Simulation summary

## tetragonal HfVPt6 (P4/mmm)
r²SCAN results
electric field gradient Vzz at Hf: -0.92 ×10²¹ V/m²
abs(CQ) for Hf: 75.0 MHz
highest Hf NQR frequency: 16.1 MHz

## PdAu2Zn3 (P4/mmm)
r²SCAN results
electric field gradient Vzz at Au: 1.86 ×10²¹ V/m²
Au quadrupolar asymmetry parameter ηQ: 0.00

## orthorhombic Mg8PtIn2 (Immm)
r²SCAN results
electric field gradient Vzz at Pt: -9.48 ×10²¹ V/m²
Pt quadrupolar asymmetry parameter ηQ: 0.76

## trigonal SrIrV2O8 (P-3m1)
r²SCAN results
electric field gradient Vzz at Ir: 14.4 ×10²¹ V/m²
Ir quadrupolar asymmetry parameter ηQ: 0.89

## tetragonal BaSr2CaPt (P4/mmm)
r²SCAN results
electric field gradient Vzz at Pt: -1.50 ×10²¹ V/m²
Pt quadrupolar asymmetry parameter ηQ: 0.00

## SrHgF6 (R-3m)
r²SCAN results
electric field gradient Vzz at Hg: -10.8 ×10²¹ V/m²
Hg quadrupolar asymmetry parameter ηQ: 0.00

## rhombohedral HfPd12Au6 (R-3)
r²SCAN results
electric field gradient Vzz at Hf: -2.71 ×10²¹ V/m²
abs(CQ) for Hf: 220 MHz
highest Hf NQR frequency: 47.2 MHz
electric field gradient Vzz at Au: -1.59 ×10²¹ V/m²
Au quadrupolar asymmetry parameter ηQ: 0.91

## Sc2AuAs (Cmcm)
r²SCAN results
electric field gradient Vzz at Au: -36.9 ×10²¹ V/m²
Au quadrupolar asymmetry parameter ηQ: 0.23
abs(CQ) for Au: 488 MHz
highest Au NQR frequency: 246 MHz